With HSE06, we obtain for FeScTeO₆ in P4₂nm a sizes of the largest moments within atomic spheres (Fe) of 4.09 μB.

With HSE06, we obtain for post-spinel NaMn₂O₄ a sizes of the largest moments within atomic spheres (Mn) of 3.31 μB.

Calculations on Ni₃O(OH)₄ in P-3m1 with HSE06 yield a sizes of the largest moments within atomic spheres (Ni) of 1.73 μB.

With HSE06, we obtain for NiPdPt₂O₆ (nickel palladium platinum oxide) in Cmmm a sizes of the largest moments within atomic spheres (Ni) of 1.75 μB.